{"formula": "TiV2(10-10)", "sg": "P6_3/mmc", "case": "13.0 Å film", "xc": "PBEsol", "theoretical band gap [eV]": 0.00}